{"compound": "I4/mcm Ba₃SiO₅(112)/F4̄3m SiC(110) heterojunction", "method": "r2SCAN+rVV10 with HSE06 band edges", "valence band offset E_v(Ba₃SiO₅) − E_v(SiC) [eV]": -0.0598, "conduction band offset E_c(Ba₃SiO₅) − E_c(SiC) [eV]": 2.66}
{"compound": "I4/mmm Ba₂ZrS₄(001)/P4₂/mnm SnO₂(100) heterojunction", "method": "r2SCAN+rVV10 with HSE06 band edges", "valence band offset E_v(Ba₂ZrS₄) − E_v(SnO₂) [eV]": 1.80, "conduction band offset E_c(Ba₂ZrS₄) − E_c(SnO₂) [eV]": 0.304}
{"compound": "Fm3̄m CaS(100)/P2₁3 FeSi(100) heterojunction", "method": "r2SCAN+rVV10 with HSE06 band edges", "valence band offset E_v(CaS) − E_v(FeSi) [eV]": -1.29, "conduction band offset E_c(CaS) − E_c(FeSi) [eV]": 0.651}
{"compound": "P-4m2 HgCdTe2(100) [zincblende (110)] on P-4m2 InGaP2(112) [zincblende (110)]", "method": "r2SCAN+rVV10 with HSE06 band edges", "valence band offset E_v(HgCdTe₂) − E_v(InGaP₂) [eV]": 0.276, "conduction band offset E_c(HgCdTe₂) − E_c(InGaP₂) [eV]": -1.07}
{"compound": "Fm3̄m CaS(100)/Fddd RuAl₂(001) heterojunction, coincidence cell 2", "method": "r2SCAN+rVV10 with HSE06 band edges", "valence band offset E_v(CaS) − E_v(RuAl₂) [eV]": -2.79, "conduction band offset E_c(CaS) − E_c(RuAl₂) [eV]": 0.0149}
{"compound": "R3̄c InBO₃(101̄4)/P4₁2₁2 TeO₂(100) heterojunction", "method": "r2SCAN+rVV10 with HSE06 band edges", "valence band offset E_v(InBO₃) − E_v(TeO₂) [eV]": -0.802, "conduction band offset E_c(InBO₃) − E_c(TeO₂) [eV]": -0.168}
{"compound": "P6₃mc BeO(101̄0)/C2/c VS₄(111̄) heterojunction", "method": "r2SCAN+rVV10 with HSE06 band edges", "valence band offset E_v(BeO) − E_v(VS₄) [eV]": -2.91, "conduction band offset E_c(BeO) − E_c(VS₄) [eV]": 5.12}
{"compound": "R3̄m Sr₂NI(0001)/Fm3̄m LiF(100) heterojunction", "method": "r2SCAN+rVV10 with HSE06 band edges", "valence band offset E_v(Sr₂NI) − E_v(LiF) [eV]": 3.12, "conduction band offset E_c(Sr₂NI) − E_c(LiF) [eV]": -5.93}
{"compound": "I4/mmm Ba2SnO4(001) on P4/nmm CaHBr(001)", "method": "r2SCAN+rVV10 with HSE06 band edges", "valence band offset E_v(Ba₂SnO₄) − E_v(CaHBr) [eV]": 2.18, "conduction band offset E_c(Ba₂SnO₄) − E_c(CaHBr) [eV]": 1.45}
{"compound": "P4̄m2 InGaSb₂(001) [zincblende (100)]/I4̄2m Cu₂HgSiTe₄(001) heterojunction", "method": "r2SCAN+rVV10 with HSE06 band edges", "valence band offset E_v(InGaSb₂) − E_v(Cu₂HgSiTe₄) [eV]": 0.914, "conduction band offset E_c(InGaSb₂) − E_c(Cu₂HgSiTe₄) [eV]": 0.333}
{"compound": "Fm3̄m MgO(100)/C2/m As₂Te₃(100) heterojunction", "method": "r2SCAN+rVV10 with HSE06 band edges", "valence band offset E_v(MgO) − E_v(As₂Te₃) [eV]": -1.43, "conduction band offset E_c(MgO) − E_c(As₂Te₃) [eV]": 4.60}
{"compound": "Pmc21 AlInN2(100) [wurtzite (11-20)] on C2/c BiO2(100)", "method": "r2SCAN+rVV10 with HSE06 band edges", "valence band offset E_v(AlInN₂) − E_v(BiO₂) [eV]": 1.16, "conduction band offset E_c(AlInN₂) − E_c(BiO₂) [eV]": 1.37}
{"compound": "P3̄m1 CaZn₂As₂(0001)/P3̄m1 SrZn₂As₂(0001) heterojunction", "method": "r2SCAN+rVV10 with HSE06 band edges", "valence band offset E_v(CaZn₂As₂) − E_v(SrZn₂As₂) [eV]": 0.118, "conduction band offset E_c(CaZn₂As₂) − E_c(SrZn₂As₂) [eV]": 0.244}
{"compound": "Fm-3m SrS(100) on Pm-3m KMnF3(100)", "method": "r2SCAN+rVV10 with HSE06 band edges", "valence band offset E_v(SrS) − E_v(KMnF₃) [eV]": 1.34, "conduction band offset E_c(SrS) − E_c(KMnF₃) [eV]": -0.324}
{"compound": "Pm3̄m Ca₃PN(100)/R3̄c GaBO₃(101̄1) heterojunction", "method": "r2SCAN+rVV10 with HSE06 band edges", "valence band offset E_v(Ca₃PN) − E_v(GaBO₃) [eV]": 3.78, "conduction band offset E_c(Ca₃PN) − E_c(GaBO₃) [eV]": -0.908}
{"compound": "I4̄2m Cu₂CdSnS₄(001)/P4/nmm AgLaOS(001) heterojunction", "method": "r2SCAN+rVV10 with HSE06 band edges", "valence band offset E_v(Cu₂CdSnS₄) − E_v(AgLaOS) [eV]": 0.321, "conduction band offset E_c(Cu₂CdSnS₄) − E_c(AgLaOS) [eV]": -1.00}